{"formula": "fluorite-type SrCl2", "sg": "Fm-3m", "case": "initial structure: Pbcn", "xc": "DFT-PBE", "remark": "doubtful: it includes the strain energy of another functional's geometry", "energy relative to the Pnnm phase [meV atom⁻¹]": -18.98}